compound	case	functional	remark	log10 of the uptake rate ratio of Mo(110) to Si3N4 at 250 °C	log10 of the uptake rate ratio of Mo(110) to Si3N4 at 400 °C
bare Mo(110) versus amorphous Si3N4 with 4.3 NH2 and 4.3 NH per nm²	initial uptake of MoCl5 after the inhibitor N,N-dimethylaniline (100 Pa; a full layer wherever it stays), precursor at 10 Pa	transition-state theory on optB88-vdW//r²SCAN+rVV10 (no better than guessing on published processes)	r2SCAN+rVV10 missed its lab check on sticking probabilities; first steps on ideal surfaces, not a film's selectivity; one patch of a glass that a learned potential made; the slab has a lower form; this approach missed its lab check on selectivity; uptake on Mo(110) may be too high; uptake on Si3N4 may be too high	0.0	0.0